Formula, Symmetry, Case, Theory, Remark, Spin density integrated over the atom's Voronoi cell [electrons]
diamond cubic Si, Fd-3m, "interstitial Hf, charge +1, spin 3/2, about Td symmetry, nucleus: Si with 4 Si at 2.35 to 2.36 Å, 6.1 Å from the atom with the most spin, mean of 24 alike", PBEsol on HSE06 geometries, -, 0.014
4H-CSi, -, "Al_Si-H_i associate, 4H polytype, charge -1, spin 1/2, on the quasi-cubic site of Si, about Cs symmetry, nucleus: C with 3 Si at 1.85 to 1.87 Å, 1 Al at 1.99 Å and 1 H at 2.06 Å, 2.06 Å from the atom with the most spin, mean of 2 alike", r²SCAN on HSE06 geometries, this charge is never the stable one, 0.054
monoclinic HfO2, P21/c, "Ti on Hf's site next to interstitial H, charge 0, spin 1/2, about C1 symmetry, nucleus: Hf with 7 O at 2.06 to 2.25 Å, 3.32 Å from the atom with the most spin", DD-PBE0 on HSE06 geometries, -, 0.003